Simulation summary

formula; symmetry; case; theory; remark; equilibrium activation energy Q for diffusion via Ru vacancies in the Ru-rich limit, measured from its lowest-energy site [eV]; equilibrium activation energy Q for diffusion via Ru vacancies in the Si-rich limit, measured from its lowest-energy site [eV]
RuSi; Pm-3m, #221; Ni dissolved, chemical-potential range limited by precipitation of the pure elements or by vacancies forming spontaneously, without other compounds as competing phases; PBEsol on r2SCAN geometries; "the same calculation in r2SCAN missed its lab check; this route is in doubt"; 5.56; 3.97